First-principles data

According to r2SCAN+rVV10, the (0001) surface plane of Bi2 Sb2 Sn1 (space group R-3m, No. 166) has a surface energy γ of 0.43 J/m2. At the r2SCAN+rVV10 level, the (20-1) surface plane of Br5 Ge2 Na1 (space group C2, No. 5) shows a surface energy γ of 0.17 J/m2. According to r²SCAN, the (001) surface of ZnSiAs2 (space group P-4m2) (remark: may be polar) has a surface energy γ of 1.61 J/m2. According to r²SCAN, the (110) surface plane of Cr1 O5 Y2 (space group Pnma, No. 62) has a surface energy γ of 1.02 J/m2.